Formula	Symmetry	Theory	Gap slope with pressure [meV/GPa]	Calculated gap slope with log volume [eV]	Hydrostatic bulk modulus [GPa]	experiment
barium titanate	P3̄m1, No. 164	DFT-r2SCAN	10.1	-1.50	148	BaTiO3 (tetragonal, P4mm): bulk modulus 168 GPa (single crystal, 298 K, Reuss value from single-crystal elastic constants)